Calculated properties

[PBEsol] InGa2Sb2As (space group #156), biaxially strained by +1% in the (11-20) plane, cell otherwise fixed: mean nearest-neighbour distance = 2.635 Å, minimum distance from In to its nearest neighbors = 2.648 Å, longest In–neighbour distance in the first coordination sphere = 2.757 Å
[PBEsol] rhombohedral BaTiO3 (space group #160), uniaxially strained by +3% along [0001], zero transverse strain: mean nearest-neighbour distance = 2.056 Å, minimum distance from Ba to its nearest neighbors = 2.790 Å, longest Ba–neighbour distance in the first coordination sphere = 2.988 Å
[PBE] HfN (space group #225), in the NbN lattice: mean nearest-neighbour distance = 2.209 Å, mean distance between the hafnium site and the 6 closest atoms = 2.209 Å
[LDA] CdZnO2 (space group #115), shear strain of +3% between the [110] and [001] directions: mean nearest-neighbour distance = 2.010 Å, minimum distance from Zn to its nearest neighbors = 1.959 Å, longest Zn–neighbour distance in the first coordination sphere = 1.962 Å